Computed values

With r2SCAN, we obtain for MnIrSi (P-62m) an Ir–Si nearest-neighbor distance of 2.39 Å and a Mn–Si nearest-neighbor distance of 2.60 Å.

Calculations on C14H18N4O2 (#2) with r²SCAN+rVV10 yield a C–H nearest-neighbor distance of 1.08 Å, an O–N nearest-neighbor distance of 1.23 Å and a C–N nearest-neighbor distance of 1.31 Å.